{"compound": "amorphous In-Ga-Zn-O (In:Ga:Zn = 10:1:1)", "system": "O atom (bonded to 3 In and 1 Zn at 2.03 to 2.28 Å), defect-free quenched configuration #6", "method": "LAK on r²SCAN geometries", "remark": "such values missed their lab check; a learned potential made the glass", "quadrupole coupling C_Q of ¹⁷O [MHz]": -2.67}
{"compound": "HfZrO4", "space_group": "P-1, #2", "system": "rhodium on the hafnium site (Rh_Hf), atomically ordered alloy", "method": "DD-RSH-CAM", "remark": "less sure for a partly filled d or f shell", "transition level above valence band (+1/0) [eV]": 1.62, "transition level below conduction band (+1/0) [eV]": 4.91, "transition level above valence band (0/-1) [eV]": 2.26, "transition level below conduction band (0/-1) [eV]": 4.27, "transition level above valence band (-1/-2) [eV]": 4.48, "transition level below conduction band (-1/-2) [eV]": 2.04}
{"compound": "bare W(110)", "system": "band of the Ru-C stretch of C bonded to O, Ru and two W (the lower in wavenumber of 2 such; one mode per cell) at the reacting site after the step Ru(dmbd)(CO)3 → Ru(dmbd)(CO)2* + CO* (dmbd = 2,3-dimethylbutadiene), 1.1 nm² cell", "method": "r²SCAN+rVV10", "remark": "such values missed their lab check in r2SCAN+rVV10; the product may have lower forms", "harmonic wavenumber [cm-1]": 461, "harmonic wavenumber with D in place of H [cm-1]": 460}
{"compound": "α-cristobalite SiO2(101) with 4.9 single silanols per nm²", "system": "reaction O-H* + BCl3 + NMe3 → O-BCl2* + NMe3·HCl (first ligand exchange), 1.63 nm² cell", "method": "HSE06-D3(BJ)//r²SCAN+rVV10", "remark": "r2SCAN+rVV10 missed its lab check on barriers; a higher saddle may lie on the way; other bonds change too", "activation barrier (from the adsorbed state) [eV]": 0.85, "transition-state energy (relative to the separated reactants) [eV]": -1.29, "reverse barrier (from an intermediate) [eV]": 1.62, "overall barrier (largest rise from any state to a later one, desorption included) [eV]": 1.53}
{"compound": "CH3CH2CH(a) → CH3CH2C(a) + H(a) on the Al-terminated (10-11) face of Ni2Al3", "method": "rev-vdW-DF2", "C-H distance in the transition state (breaking bond) [Å]": 1.61, "magnitude of the transition state's imaginary frequency (rigid slab) [cm-1]": 1044, "net Bader charge on the adsorbate in the transition state [e]": -2.11, "zero-point correction to the forward barrier [eV]": -0.15}
{"compound": "β-Si3N4", "space_group": "P63/m", "system": "Hf on Si's site next to interstitial O, net spin 1 μB at charge -1 and 0 μB at charge -2, in a metastable form at charge -1", "method": "HSE06", "remark": "one charge is never the lowest (negative U)", "transition level above valence band (-1/-2) [eV]": 1.87, "transition level below conduction band (-1/-2) [eV]": 3.90}
{"compound": "NbC", "space_group": "Fm-3m, #225", "system": "interstitial chlorine atom (Cl_i), Cl on the C site with the host atom pushed off it, p(Cl2) = 1 bar, assuming no compound formation", "method": "PBEsol on rescaled r²SCAN geometries", "remark": "not checked against measurements; the defect's cell may have distorted, which slightly raises its energy; the small cell strains the interstitial, raising its energy", "log10 of the solubility in Cl atoms per host atom (100 °C)": -93.7, "log10 of the solubility in Cl atoms per host atom (400 °C)": -53.5, "log10 of the solubility in Cl atoms per host atom (800 °C)": -34.8}
{"compound": "the reaction SiH2Br* → SiH2* + Br* on Sc/Si-terminated ScSi(010) (axes c < a < b)", "method": "optB88-vdW//rev-vdW-DF2", "remark": "not checked against measurements; a bond is so stretched that an adsorbate may be little more than its pieces", "reaction energy (each species adsorbed separately) [eV]": -0.71}
{"compound": "complex of an O vacancy and 2 substitutional Al (replacing 2 neighboring Hf) close to the amorphous HfO2/amorphous SiO2 interface", "system": "depth in a-HfO2 = 1.2 Å, relative to interface 1", "method": "TASK", "remark": "one site in one model; shallow levels aren't counted; a nearby site is lower; a lower state of another sort isn't counted; includes a wider rearrangement of the stack", "stable charge with the Fermi level at the VBM of amorphous HfO2 [e]": 0.00, "stable charge with the Fermi level at the CBM of amorphous HfO2 [e]": -2}
{"compound": "NH3 adsorbed on the (10-15) surface of ruthenium precovered with 2.2 tmm per nm²", "system": "1.35 nm² cell, tmm: trimethylenemethane", "method": "r²SCAN+rVV10//rev-vdW-DF2", "remark": "the same calculation in rev-vdW-DF2 missed its lab check on clean surfaces; the layer rearranges into a lower form than its reference; the layer has a lower arrangement that the search missed; the search may have missed a lower arrangement of the layer", "adsorption energy (negative if bound) [eV]": -1.17, "change in adsorption energy from the clean surface (positive if weaker) [eV]": 0.31}
{"compound": "layered hexagonal (held flat) GaN with Mg on 16.7% of the cation sites and Hf on 16.7% of the cation sites", "system": "clamped to the wurtzite phase's (0001) plane at +2% biaxial strain, one quasi-random Ga32Mg8Hf8N48 cell", "method": "r²SCAN", "remark": "not checked against measurements", "lattice constant a [Å]": 3.350, "lattice constant c [Å]": 4.757}
{"compound": "gas-phase dissociative ionization e⁻ + LaH(OiPr)2 → LaH(OiPr) + OiPr⁺ (rearranged) + 2 e⁻", "method": "ωB97M-V//ωB97X-D3(BJ)", "remark": "not checked against measurements", "thermochemical threshold energy at 0 K [eV]": 10.48}